Calculated properties

Sc2CoAgSn2 (P3m1, no. 156) by r2SCAN → occupation n_5s per Sn atom 1.4, centre of gravity of the occupied Sn 5s states with respect to the Fermi energy -7.84 eV, occupation n_5p per Sn atom 3.4, centre of gravity of the occupied Sn 5p states with respect to the Fermi energy -2.59 eV
C16H12CoO6 (P2_1/c, no. 14) by r2SCAN+rVV10 → occupation n_3d per Co atom 7.2, centroid of the occupied Co 3d PDOS (E_VBM = 0) -1.84 eV, occupation n_1s per H atom 0.7, centroid of the occupied H 1s PDOS (E_VBM = 0) -6.76 eV, occupation n_2p per C atom 2.6, centroid of the occupied C 2p PDOS (E_VBM = 0) -6.20 eV
Bi2FeAlO6 (R3) by r2SCAN+U → occupation n_6s per Bi atom 1.8, centroid of the occupied Bi 6s PDOS (E_VBM = 0) -8.27 eV, occupation n_6p per Bi atom 1.3, centroid of the occupied Bi 6p PDOS (E_VBM = 0) -3.60 eV, occupation n_3d per Fe atom 5.7, centroid of the occupied Fe 3d PDOS (E_VBM = 0) -5.73 eV
Ca2IrPd3Sb4 (P-4m2, no. 115) by r2SCAN → occupation n_5d per Ir atom 8.3, centre of gravity of the occupied Ir 5d states with respect to the Fermi energy -2.67 eV, occupation n_4d per Pd atom 9.4, centre of gravity of the occupied Pd 4d states with respect to the Fermi energy -3.56 eV, occupation n_5s per Sb atom 1.7, centre of gravity of the occupied Sb 5s states with respect to the Fermi energy -9.93 eV
TaPd2Au6 (C2/m, no. 12) by r2SCAN → occupation n_5d per Ta atom 3.8, centre of gravity of the occupied Ta 5d states with respect to the Fermi energy -3.43 eV, occupation n_4d per Pd atom 9.3, centre of gravity of the occupied Pd 4d states with respect to the Fermi energy -3.08 eV, occupation n_5d per Au atom 9.7, centre of gravity of the occupied Au 5d states with respect to the Fermi energy -4.71 eV
MoSBr (F-43m, no. 216) by r2SCAN → occupation n_4d per Mo atom 5.1, centroid of the occupied Mo 4d PDOS (E_VBM = 0) -2.68 eV, occupation n_3p per S atom 4.2, centroid of the occupied S 3p PDOS (E_VBM = 0) -3.76 eV, occupation n_4p per Br atom 5.3, centroid of the occupied Br 4p PDOS (E_VBM = 0) -3.76 eV
Nb6Mo (C2/m) by r2SCAN → occupation n_4d per Nb atom 4.2, centre of gravity of the occupied Nb 4d states with respect to the Fermi energy -1.74 eV, occupation n_4d per Mo atom 5.3, centre of gravity of the occupied Mo 4d states with respect to the Fermi energy -1.92 eV
TbNiB4 (I4/mmm, no. 139) by r2SCAN → occupation n_5d per Tb atom 2.0, centre of gravity of the occupied Tb 5d states with respect to the Fermi energy -4.06 eV, occupation n_3d per Ni atom 8.7, centre of gravity of the occupied Ni 3d states with respect to the Fermi energy -2.76 eV, occupation n_2p per B atom 2.5, centre of gravity of the occupied B 2p states with respect to the Fermi energy -4.92 eV
BaAu2Al3 (C2/m, no. 12) by r2SCAN → occupation n_5p per Ba atom 6.0, centre of gravity of the occupied Ba 5p states with respect to the Fermi energy -13.72 eV, occupation n_5d per Au atom 9.6, centre of gravity of the occupied Au 5d states with respect to the Fermi energy -5.57 eV, occupation n_3p per Al atom 2.4, centre of gravity of the occupied Al 3p states with respect to the Fermi energy -3.70 eV
C18H10FeN4 (P-1, no. 2) by r2SCAN+rVV10 → occupation n_1s per H atom 0.7, centroid of the occupied H 1s PDOS (E_VBM = 0) -6.79 eV
Ba10Ge7O3 (P-6m2, no. 187) by r2SCAN → occupation n_5p per Ba atom 5.9, centre of gravity of the occupied Ba 5p states with respect to the Fermi energy -13.76 eV, occupation n_4s per Ge atom 1.6, centre of gravity of the occupied Ge 4s states with respect to the Fermi energy -7.85 eV, occupation n_4p per Ge atom 3.4, centre of gravity of the occupied Ge 4p states with respect to the Fermi energy -1.66 eV
Mg2Fe3Ge (P6_3/mmc, no. 194) by r2SCAN → occupation n_3d per Fe atom 6.8, centre of gravity of the occupied Fe 3d states with respect to the Fermi energy -2.49 eV, occupation n_4s per Ge atom 1.6, centre of gravity of the occupied Ge 4s states with respect to the Fermi energy -9.21 eV, occupation n_4p per Ge atom 3.7, centre of gravity of the occupied Ge 4p states with respect to the Fermi energy -3.69 eV